DFT results

the monoclinic ordered Sc2Se0.5S2.5 (001) surface in C2/m was studied in r2SCAN meta-GGA (remark: may be polar), where its surface formation energy equals 0.96 J/m2.
Within GGA-PBEsol, cubic Fe5Co3 in Im-3m is found to have an intrinsic (phonon-limited) resistivity along the easy transport direction at 300 K of 2.77 μΩ-cm, an average transport spin polarization P (phonon scattering only) of 89 %, a magnitude of the mean spin polarization P of the phonon-limited conductivity of 89 % and a maximum spin polarization of the phonon-limited current over all directions of 89 %.